DFT results

| Crystal | Symmetry | System | Functional | Remark | Result | experimental value |
|---|---|---|---|---|---|---|
| Fe6SSe5 | Pm | sheet, 1 layer | rev-vdW-DF2 | doubtful | N(E) within ~0.2 eV of E_F 0.673 states/eV per atom | - |
| CrTiZrN3 | Imm2 | (010) slab, film 4.4 angstroms in thickness | PBE | - | N(E) within ~0.2 eV of E_F 0.442 states/eV per atom; degree of spin polarisation around E_F -4.29 %; maximum local spin moment 2.331 μB | - |
| Fe3Ni2 | Fmmm | - | PBE | - | N(E) within ~0.2 eV of E_F 0.940 states/eV per atom; degree of spin polarisation around E_F -37.09 %; maximum local spin moment 2.571 μB | Fe0.6Ni0.4 (alloy, Fm-3m): ordered moment = 2.44 μB (polycrystal, for Fe, 298 K, disordered, neutron scattering) |
| CuAuTe | Cmcm | - | LDA | - | N(E) within ~0.2 eV of E_F 0.205 states/eV per atom | - |
| rutile VO2 | P42/mnm | (001) slab, film 5.6 angstroms in thickness | PBEsol | - | N(E) within ~0.2 eV of E_F 0.500 states/eV per atom; degree of spin polarisation around E_F 93.34 %; maximum local spin moment 1.098 μB | - |
| hcp Rh | - | (10-11) slab, film 6.2 angstroms in thickness | PBEsol | - | N(E) within ~0.2 eV of E_F 1.765 states/eV per atom | - |
| half-Heusler LuPtBi | F-43m | (110) surface, 4.6 Å film | LDA | doubtful | N(E) within ~0.2 eV of E_F 0.202 states/eV per atom | - |
| TaSe2 | C2/m | two-dimensional crystal, thickness of 2 layers | PBE+D3(BJ) | - | N(E) within ~0.2 eV of E_F 0.469 states/eV per atom | - |
| Ni2GeSi | Pmn21 | (010) slab, film 15.7 angstroms in thickness | LDA | - | N(E) within ~0.2 eV of E_F 0.425 states/eV per atom | - |
| SrSi2 | - | film, in (11-20) orientation,, approx. thickness 10 Å, La instead of the outermost Sr | PBE | - | N(E) within ~0.2 eV of E_F 0.420 states/eV per atom | - |
| Au | - | (110) film, about 13 Å thick, with Ag for the outermost Au | LDA | - | N(E) within ~0.2 eV of E_F 0.278 states/eV per atom | - |
| Hf4AgCu | C2/m | (100) slab, film 5.7 angstroms in thickness | LDA | - | N(E) within ~0.2 eV of E_F 2.302 states/eV per atom | - |